DFT results

Al2ZnMo (space group I-4m2, tetragonal) by PET-OMat-S (machine-learned potential) -> elastic constant C44 97.76 GPa, Poisson's ratio (Hill average) 0.208, longitudinal speed of sound in a polycrystal 6.636 km/s, transverse speed of sound in a polycrystal 4.028 km/s, elastic Debye temperature 539.4 K
ZrMn2O6 (space group P-31m), at 7.5 GPa by r2SCAN+rVV10 (remark: not the ground state) -> magnetic moment 0.67 μB per atom
Be6CdS7 (space group R3m, rhombohedral) by HSE06 -> electron effective mass 0.40 electron masses
CsSrGaCl6 (space group P312) by MACE-MPA-0+D3(BJ) (machine-learned potential) -> shear modulus (Hill average) 5.06 GPa, Young's modulus (Hill average) 13.63 GPa, elastic constant C11 25.09 GPa, elastic constant C12 15.90 GPa, elastic constant C13 10.80 GPa, elastic constant C33 15.89 GPa
Sn2CGe (space group P63mc) by PBEsol -> density of states within about 0.2 eV of the Fermi level 0.224 states/eV per atom
Sr3BaAsSe2I (space group Pm, monoclinic) by PET-OMat-S+D3(BJ) (machine-learned potential) -> formation energy -1.78 eV per atom
B3P2N (space group P3m1, trigonal) by GW (G0W0 from HSE06) -> calculated band gap 1.61 eV
V2HfTaN4 (space group Pmm2, orthorhombic) by MACE-MPA-0 (machine-learned potential) -> lowest optical phonon at the zone centre (negative if imaginary) 109.8 cm⁻¹